First-principles data

rhodium boride (Rh$_5$B$_4$) [P6$_3$/mmc] (-1.5% uniaxial strain along [11-20], other dimensions held) was studied in r²SCAN, where its mean distance to the nearest neighbour equals 2.109 Å, its shortest distance from Rh to its first shell of neighbours equals 2.057 Å and its longest distance from Rh to its first shell of neighbours equals 2.295 Å. Within r²SCAN, platinum nickel silicide (PtNiSi$_2$) [Pmc2$_1$] (+3.6% uniaxial strain along [010], other dimensions held) is found to have a mean distance to the nearest neighbour of 2.343 Å, a shortest distance from Si to its first shell of neighbours of 2.321 Å and a longest distance from Si to its first shell of neighbours of 2.772 Å. Within GGA-PBEsol, InGaAlSb3 [P3m1] (-3.6% biaxial strain in the (0001) plane, other dimensions held) is found to have a mean distance to the nearest neighbour of 2.626 Å, a shortest distance from Ga to its first shell of neighbours of 2.610 Å and a longest distance from Ga to its first shell of neighbours of 2.612 Å. Within PBE+D3(BJ), NbAsBr [P3m1] (on the lattice of NbPBr) is found to have a mean distance to the nearest neighbour of 2.599 Å and a mean distance from the As site to its 3 nearest neighbours of 2.563 Å. Within GGA-PBEsol, CSi7 [Cm] (+1.5% biaxial strain in the (001) plane, other dimensions held) is found to have a mean distance to the nearest neighbour of 2.148 Å, a shortest distance from C to its first shell of neighbours of 1.929 Å and a longest distance from C to its first shell of neighbours of 2.113 Å. Within GGA-PBEsol, a freestanding sheet of Al$_6$Se$_5$S (+1% biaxial strain in its plane) is found to have a mean distance to the nearest neighbour of 2.416 Å, a height between the outermost atoms of 4.943 Å, a shortest distance from S to its first shell of neighbours of 2.337 Å and a longest distance from S to its first shell of neighbours of 2.337 Å. Within r²SCAN, TaSi$_4$C$_5$ [P3m1] (+1.5% biaxial strain in the (0001) plane, other dimensions held) is found to have a mean distance to the nearest neighbour of 1.930 Å, a shortest distance from Ta to its first shell of neighbours of 2.044 Å and a longest distance from Ta to its first shell of neighbours of 2.165 Å. lithium vanadium oxide (Li$_8$VO$_6$) [R-3] (+2.25% biaxial strain in the (0001) plane, other dimensions held) was studied in GGA-PBEsol, where its mean distance to the nearest neighbour equals 1.938 Å, its shortest distance from Li to its first shell of neighbours equals 1.902 Å and its longest distance from Li to its first shell of neighbours equals 2.494 Å.